Simulation summary

VNbCSn in P3̄m1, No. 164, substitutional Zr on the vanadium site (Zr_{V}), 1 out of 8 by r2SCAN meta-GGA -> density of states within about 0.4 eV of the Fermi energy 0.558 states/eV per atom
Sc₅IrPt₄ in P4/mmm, No. 123, (101) slab, film thickness 12.8 Å by r2SCAN+SOC (remark: doubtful: it includes the strain energy of another functional's geometry) -> surface energy σ 1.97 J m-2
orthorhombic AgCNS in Pnnm, V substituting for Ag, 1 in 8 by DFT-LDA (remark: doubtful: it includes the strain energy of another functional's geometry) -> energy of substitution 0.23 eV
Mg₃IrAu₂ in P4/mmm, No. 123 by DFT (PBEsol) -> frequency of the lowest Γ-point optical mode (negative values denote imaginary frequencies) 61.37 cm^-1
Hf₅Te₄ in I4/m, No. 87, (110) slab, film thickness 22.5 Å by PET-MAD-S 1.6 (machine-learned potential) -> surface energy σ 0.54 J m-2
AlBN2 in R3m, (11-20) surface, 7.1 Å film by HSE06 hybrid DFT -> calculated min. direct gap 3.559 eV
K₂LiSb in Cmcm, No. 63, neutral K vacancy (V_{K}), calculated in a cell of 32 atoms by DFT-LDA (remark: doubtful: the moment doesn't fit the electron count, so bands are partly filled on this k-mesh) -> cell spin magnetic moment 0.713 Bohr magnetons, largest local spin magnetic moment μ_spin 0.211 Bohr magnetons
Mn₅FeCo₄ in P4/mmm, No. 123 by r2SCAN meta-GGA (remark: doubtful) -> net spin moment 1.92 μB per atom
Ba₃Hf₂ZrP₆ in C2/m, No. 12 by HSE06 hybrid DFT -> density of states within about 0.4 eV of the Fermi energy 0.101 states/eV per atom, largest normal-mode wavenumber at the simulation cell's Brillouin-zone center 319.9 cm^-1, energy of mixing ΔE_mix (reference states: BaZrP₂ and BaHfP₂, both in space group R3̄m) 0.385 meV atom⁻¹
ZrSnTe₄, two-dimensional structure by HSE06 hybrid DFT -> calculated electronic band gap 0.00 eV
MoB in Pnma by r2SCAN meta-GGA -> calculated electronic band gap 0.00 eV; vs measured: MoB (β, Cmcm): band gap = 0 eV (metallic, no gap)
Cu3AgBi2O6 in P21/c by DFT (PBEsol) -> E_f -0.73 eV/atom
TiMo₂Ge₆ in C222, No. 21, substitutional As on the Ge site (As_{Ge}) (next to 5 Ge, 2 Mo and 3 Ti), 1 out of 24 by DFT (PBEsol) -> energy of substitution 0.19 eV
Ni2AgSn, (100) film, about 9 Å thick ({0001} on the underlying hexagonal axes), with Bi for the outermost Sn by vdW-DF2 -> calculated electronic band gap 0.00 eV
YAlGeO₅ in Pbam, No. 55, substitutional Si on the Ge site (Si_{Ge}), 1 out of 4 by BLYP (remark: doubtful: it includes the strain energy of another functional's geometry) -> energy of substitution -3.37 eV
WMo₃Se₈ in Imm2, No. 44, neutral W antisite on the Mo site (W_{Mo}) (site 1 of 2), 24-atom host supercell, chemical potentials taken from the elemental phases by HSE06 hybrid DFT (remark: doubtful: it includes the strain energy of another functional's geometry) -> energy of formation 0.37 eV